We ran r2SCAN on the 24 Ga atoms in amorphous InGaZnO4 (cooled at 270 K/ps) (defect-free, quenched sample 3) (remark: not checked against measurements; a learned potential made the glass) and found that its site-to-site standard deviation of the initial-state gallium 1s core-level shift is 0.26 eV, its lowest Ga 1s binding energy relative to the mean over Ga atoms (initial state) is -0.48 eV and its highest initial-state Ga 1s binding energy minus the mean for the same atoms is 0.66 eV.